First-principles data

Q: What does r2SCAN on r2SCAN+rVV10 geometries give for a Cl atom (in Cl3Hf; bonded to Hf; one of 2 alike) of the adsorbed product of the step HfCl4 → HfCl3* + Cl* on clean (111) surface of iridium (0.98 nm⁻² coverage) (remark: the product may have lower forms)?
A: The Bader charge of Cl (ground state) is -0.60 e, the Bader charge of Cl (with the core hole, counting its charge) is 0.05 e, the adsorbate's gain of Bader electrons with the core hole (which overstates the charge transfer) is 0.59 and the range of the initial-state Cl 2p3/2 shifts over the like atoms (highest less lowest) is 0.10 eV.

Task: estimate the r2SCAN on r2SCAN+rVV10 geometries result for a Cl atom (in Cl3Hf; bonded to Hf; one of 3 alike) of reacted HfCl4 (split into Cl3Hf (on Si) and Cl (on Si)) on bare Si(111), with adatoms and rest atoms (2×2) (0.65 nm⁻² coverage) (remark: the real surface's full reconstruction is left out; other products may be lower).
Answer: Bader charge of Cl (ground state) -0.65 e, Bader charge of Cl (with the core hole, counting its charge) 0.03 e, adsorbate's gain of Bader electrons with the core hole (which overstates the charge transfer) 0.31 and range of the initial-state Cl 2p3/2 shifts over the like atoms (highest less lowest) 0.17 eV

Task: estimate the r2SCAN on r2SCAN+rVV10 geometries result for a Cl atom (in Cl4Mo; bonded to Mo; one of 4 alike) of the adsorbed product of the step O-H* + MoCl5 → O-MoCl4* + HCl on hydroxylated α-Al2O3(0001), with 15.3 bridging OH per nm² (coverage 0.73 per nm²) (remark: the product may have lower forms).
Answer: Bader charge of Cl (ground state) -0.52 e, Bader charge of Cl (with the core hole, counting its charge) 0.09 e, adsorbate's gain of Bader electrons with the core hole (which overstates the charge transfer) 0.18 and range of the initial-state Cl 2p3/2 shifts over the like atoms (highest less lowest) 0.16 eV

Task: estimate the r2SCAN on r2SCAN+rVV10 geometries result for a Cl atom (bonded to O of the surface) of reacted Cl2 (split into Cl (on O) and Cl (on Hf)) on clean (-111)-oriented monoclinic HfO2 surface (0.76 nm⁻² coverage) (remark: other products may be lower; less sure, as electrons probably drifted into a level that the hole pulls down).
Answer: Bader charge of Cl (with the core hole, counting its charge) 0.53 e and adsorbate's gain of Bader electrons with the core hole (which overstates the charge transfer) 0.61

Q: What does r2SCAN on r2SCAN+rVV10 geometries give for a Cl atom (bonded to Ta; Cl-Ta 2.35 Å) of intact adsorbed TaCl5 on clean NiSi(010) slab (Miller indices referred to the Pnma cell with b shortest) (0.89 nm⁻² coverage) (remark: the thin slab distorts; the surface is metastable, as it has a lower form; at best metastable, as a reacted form is lower; a charge-transfer final state, so the main line may lie higher)?
A: The Bader charge of Cl (with the core hole, counting its charge) is 0.02 e and the adsorbate's gain of Bader electrons with the core hole (which overstates the charge transfer) is 0.86.